| formula | system | functional | remark | a-axis lattice constant [Å] |
|---|---|---|---|---|
| zinc-blende-type Al0.67Sc0.33N alloyed with Hf, with cation-site fractions of 6.25% Hf and 2.08% compensating vacancies | unstressed, disorder represented by a single Al28Sc16Hf3N48 quasirandom cell | r2SCAN+rVV10 | not checked against measurements | 4.575 |